Simulation summary

HSE06 predicts that an Er dopant on a Nb site in palmierite-type Ba₃Nb₂O₈ (substituted fraction x = 1/4) (remark: doubtful) has a theoretical largest gap near EF of 4.148 eV.
GW (G0W0 from r2SCAN) predicts that a Hf dopant on an Al site in monoclinic AlNbO₄ (substituted fraction x = 1/6) has a theoretical largest gap near EF of 3.907 eV and a theoretical occupied-unoccupied gap of 1.144 eV.